First-principles data

formula & system & theory & remark & Ea (forward) [eV] & Ea,rev [eV] & total-energy change from initial to final state [eV] \\
\hline
SiO2 layer on Si(001) (model no. 2) & Si dangling bond (backed by three Si, a centre of the Pb family) near the interface, 1.1 Å into the Si from interface 1, total charge 0, reaction: Si-H → bare Si + H in a nearby bond & RPBE & one path at one site in one model; the same calculation in HSE06 missed its lab check & 2.43 & 0.61 & 1.82 \\